First-principles data

## amorphous gallium-zinc oxide (1:2 Ga:Zn), O atom (neighbours Ga at 1.89 Å (which has 4 O), Zn at 1.99 Å (4 O), Zn at 2.00 Å (4 O), Zn at 2.05 Å (4 O); 3.89 Å from the defect) at an O vacancy holding one H (charge +1; as H on metal; the missing O was bonded to 1 Ga and 3 Zn; nearest metals Ga at 1.8 Å, Zn at 2.3 Å, Zn at 2.4 Å, Zn at 2.5 Å and Zn at 3.6 Å)
r²SCAN results
remark: not checked against measurements; a learned potential made the glass; without the cell's charged background, about 0.2 eV higher per unit of positive charge; with the core hole its sign may differ
initial-state ΔBE(O 1s) vs. the O mean in the defect-free film: 0.04 eV
initial-state O 1s core-level shift (CLS) from the same atom's binding energy in the pristine structure: -0.39 eV

## 4H-SiC(000-1), with one H on each top C atom, after replacing 12.2 H per nm² by I, reaction H(surface) + 1/2 I2(g) → I(surface) + 1/2 H2(g), 0.98 nm² cell
rev-vdW-DF2//r²SCAN+rVV10 results
remark: r2SCAN+rVV10 missed its lab check on metals; a rebuilt layer, which a real surface needn't reach; on the hexagonally stacked one of this polytype's two terraces
mean energy change of the reaction on going from zero to this coverage: 1.57 eV